Calculated properties

Crystal  System  Functional  Remark  IR band strength lost per cell, taken as that of one line with the same peak amplitude [km/mol]
amorphous InGaZnO$_4$ with a surface OH density of 6.9 nm⁻²  loss peak (mostly the O-H stretch of hydrogen-bonded OH bonded to Ga and In; the lower in wavenumber of 2 such) in the infrared difference spectrum (after less before, reacting groups only, field normal to the surface, 20 cm-1 line width) of the step O-SiH2(NEt2)* + H2O → O-SiH2(OH)* + HNEt2 (earlier: SiH2(NEt2)2 binds at O-H and loses NEt2 as HNEt2), slab model with a cell area of 1.2 nm²  r2SCAN+rVV10  not checked against measurements; one small patch, and a learned potential made the glass; the product may have lower forms  230
hydroxylated α-cristobalite SiO$_2$(101) (single silanols, 4.9 OH/nm²)  loss peak (mostly the O-H stretch of weakly hydrogen-bonded OH bonded to Si; the higher in wavenumber of 2 such) in the infrared difference spectrum (after less before, reacting groups only, field normal to the surface, 20 cm-1 line width) of the step O-H* + Hf(OiPr)4 → O-Hf(OiPr)3* + iPrOH, slab model with a cell area of 1.6 nm²  r2SCAN+rVV10  not checked against measurements; the product may have lower forms  12